Computed values

* RbPuCO₅ (P6₃/mmc): GGA-PBEsol (remark: without LO-TO splitting) top zone-centre optical mode 1472 1/cm